compound; functional; remark; reaction energy with each species adsorbed separately [eV]
decomposition of SiI2N(CH3)2* into SiIN(CH3)2* and I* over the Mo/Si-terminated (110) facet of MoSi2 in its tetragonal phase; rev-vdW-DF2; "not checked against measurements; an adsorbate has partly split"; -0.13